K3MnCr2Se6 (C2/m) by r²SCAN => mean Bader basin volume (K) 20.9 Å³, mean Bader basin volume (Mn) 11.8 Å³, mean Bader basin volume (Cr) 11.2 Å³, mean Bader basin volume (Se) 31.6 Å³
YSc₄Se₆ (No. 63) by r²SCAN => mean Bader basin volume (Y) 15.5 Å³, mean Bader basin volume (Sc) 11.3 Å³, mean Bader basin volume (Se) 30.3 Å³
BaMg₄Mn₆O₁₅ (No. 229) by r2SCAN+U => mean Bader basin volume (Ba) 25.9 Å³, mean Bader basin volume (Mg) 4.5 Å³, mean Bader basin volume (Mn) 7.2 Å³, mean Bader basin volume (O) 13.1 Å³
AlAmTaO₅ (No. 15) by r²SCAN => mean Bader basin volume (Al) 3.6 Å³, mean Bader basin volume (Am) 20.6 Å³, mean Bader basin volume (Ta) 9.1 Å³, mean Bader basin volume (O) 14.7 Å³
Na₃U₂VSe₆ (No. 12) by r²SCAN => mean Bader basin volume (Na) 9.7 Å³, mean Bader basin volume (U) 21.5 Å³, mean Bader basin volume (V) 13.1 Å³, mean Bader basin volume (Se) 36.0 Å³
CrTeSe₄ (No. 12) by r2SCAN+rVV10 => mean Bader basin volume (Cr) 10.7 Å³, mean Bader basin volume (Te) 20.8 Å³, mean Bader basin volume (Se) 28.5 Å³
C26H22N4O10Zn2 (P-1) by r2SCAN+rVV10 => mean Bader basin volume (N) 12.8 Å³, mean Bader basin volume (H) 6.0 Å³, mean Bader basin volume (Zn) 10.7 Å³, mean Bader basin volume (C) 9.2 Å³, mean Bader basin volume (O) 16.0 Å³
SrGaZr₂N₄ (No. 63) by r²SCAN => mean Bader basin volume (Sr) 16.0 Å³, mean Bader basin volume (Ga) 8.7 Å³, mean Bader basin volume (Zr) 11.7 Å³, mean Bader basin volume (N) 14.5 Å³
C14H12F2MnO6 (P21/c) by r2SCAN+rVV10 => mean Bader basin volume (Mn) 9.8 Å³, mean Bader basin volume (H) 4.8 Å³, mean Bader basin volume (C) 9.6 Å³, mean Bader basin volume (O) 15.6 Å³, mean Bader basin volume (F) 15.7 Å³
Ca₆Cu₂Al (No. 71) by r²SCAN => mean Bader basin volume (Ca) 18.8 Å³, mean Bader basin volume (Cu) 37.6 Å³, mean Bader basin volume (Al) 60.8 Å³
Ba(OH)₂·3H₂O (No. 62) by r2SCAN+rVV10 => mean Bader basin volume (Ba) 24.2 Å³, mean Bader basin volume (O) 17.1 Å³, mean Bader basin volume (H) 1.7 Å³
Sc₄AlC₂Sb (No. 187) by r²SCAN => mean Bader basin volume (Sc) 10.9 Å³, mean Bader basin volume (Al) 31.7 Å³, mean Bader basin volume (C) 17.9 Å³, mean Bader basin volume (Sb) 31.5 Å³
Mo2CoPt8 (C2/m) by r²SCAN => mean Bader basin volume (Mo) 12.3 Å³, mean Bader basin volume (Co) 10.2 Å³, mean Bader basin volume (Pt) 16.3 Å³
Pr4O4Se3 (Amm2) by r²SCAN => mean Bader basin volume (Pr) 18.6 Å³, mean Bader basin volume (O) 14.7 Å³, mean Bader basin volume (Se) 31.3 Å³
YZnSn (No. 194) by r²SCAN => mean Bader basin volume (Y) 17.1 Å³, mean Bader basin volume (Zn) 19.0 Å³, mean Bader basin volume (Sn) 33.3 Å³
La2Ge2Bi (Cmmm) by r2SCAN+rVV10 => mean Bader basin volume (La) 24.3 Å³, mean Bader basin volume (Ge) 24.2 Å³, mean Bader basin volume (Bi) 38.1 Å³
Fe4CoRh (C2/m) by r²SCAN => mean Bader basin volume (Fe) 11.3 Å³, mean Bader basin volume (Co) 12.1 Å³, mean Bader basin volume (Rh) 16.2 Å³
TlInCr₂O₈·2H₂O (No. 12) by r²SCAN => mean Bader basin volume (Tl) 26.7 Å³, mean Bader basin volume (In) 11.4 Å³, mean Bader basin volume (Cr) 7.2 Å³, mean Bader basin volume (O) 16.2 Å³, mean Bader basin volume (H) 1.7 Å³
Y₃ZrAl₈ (No. 156) by r²SCAN => mean Bader basin volume (Y) 16.7 Å³, mean Bader basin volume (Zr) 18.9 Å³, mean Bader basin volume (Al) 20.7 Å³
C₄H₄O₄N₂ (No. 14) by r2SCAN+rVV10 => mean Bader basin volume (C) 10.2 Å³, mean Bader basin volume (H) 4.8 Å³, mean Bader basin volume (O) 15.9 Å³, mean Bader basin volume (N) 7.2 Å³
Pd₆BiSe₂ (No. 107) by r²SCAN => mean Bader basin volume (Pd) 17.1 Å³, mean Bader basin volume (Bi) 18.9 Å³, mean Bader basin volume (Se) 22.5 Å³
HfNiC (No. 189) by r²SCAN => mean Bader basin volume (Hf) 11.3 Å³, mean Bader basin volume (Ni) 10.9 Å³, mean Bader basin volume (C) 11.2 Å³
Y3ScGa2 (Ibam) by r²SCAN => mean Bader basin volume (Y) 19.9 Å³, mean Bader basin volume (Sc) 15.2 Å³, mean Bader basin volume (Ga) 38.8 Å³
La₂Rh₃PtIn₂ (No. 156) by r²SCAN => mean Bader basin volume (La) 21.0 Å³, mean Bader basin volume (Rh) 21.3 Å³, mean Bader basin volume (Pt) 24.4 Å³, mean Bader basin volume (In) 19.7 Å³
TaNb4C4 (I4/m) by r²SCAN => mean Bader basin volume (Ta) 15.5 Å³, mean Bader basin volume (Nb) 12.2 Å³, mean Bader basin volume (C) 11.5 Å³
tetragonal KHF₂ by r²SCAN => mean Bader basin volume (K) 18.6 Å³, mean Bader basin volume (H) 0.9 Å³, mean Bader basin volume (F) 16.8 Å³
AuGaGe (No. 216) by r²SCAN => mean Bader basin volume (Au) 23.5 Å³, mean Bader basin volume (Ga) 16.1 Å³, mean Bader basin volume (Ge) 18.9 Å³
C₁₆H₁₀N₂O₃ (No. 2) by r2SCAN+rVV10 => mean Bader basin volume (C) 9.8 Å³, mean Bader basin volume (H) 6.3 Å³, mean Bader basin volume (O) 17.2 Å³, mean Bader basin volume (N) 12.4 Å³
Ag₂HgI₄ (No. 111) by r2SCAN+rVV10 => mean Bader basin volume (Ag) 25.3 Å³, mean Bader basin volume (Hg) 28.2 Å³, mean Bader basin volume (I) 44.4 Å³
Y5Mg13Zn5 (Cmcm) by r²SCAN => mean Bader basin volume (Y) 19.7 Å³, mean Bader basin volume (Mg) 16.0 Å³, mean Bader basin volume (Zn) 42.2 Å³
Zr₅NiAs₃ (No. 193) by r²SCAN => mean Bader basin volume (Zr) 15.1 Å³, mean Bader basin volume (Ni) 16.7 Å³, mean Bader basin volume (As) 23.7 Å³
CsAg₃Br₆ (No. 1) by r2SCAN+rVV10 => mean Bader basin volume (Cs) 36.3 Å³, mean Bader basin volume (Ag) 19.7 Å³, mean Bader basin volume (Br) 33.2 Å³